crystal & case & method & remark & quadrupole coupling C_Q of ⁷¹Ga [MHz] & field-gradient asymmetry η \\
\hline
amorphous In-Ga oxide (In:Ga = 1:5) & Ga atom (with a share of the trapped electrons; neighbours O at 1.94, 1.99 and 2.13 Å; nearest metal Ga at 2.92 Å; 1.89 Å from the defect) at an O vacancy (charge 0; the missing O was bonded to 3 Ga; nearest metals Ga at 1.9 Å, Ga at 2.2 Å, Ga at 2.4 Å, Ga at 2.6 Å and Ga at 3.9 Å) & HSE06 on r2SCAN geometries & such values missed their lab check; a learned potential made the glass; the sign means little, as η is near 1 & -27.5 & 0.96 \\
amorphous Ga2O3 & Ga atom (with a share of the trapped electrons; neighbours O at 1.85, 1.88 and 1.92 Å; nearest metal Ga at 2.42 Å; 2.95 Å from the defect) at interstitial H (charge -1; as a hydroxyl; nearest metals Ga at 2.4 Å, Ga at 2.5 Å, Ga at 2.8 Å, Ga at 3.0 Å and Ga at 3.0 Å) & DFT-r2SCAN & such values missed their lab check; a learned potential made the glass; metals trap two of the electrons; includes a lasting rearrangement of the glass; the sign means little, as η is near 1 & -20.7 & 0.94 \\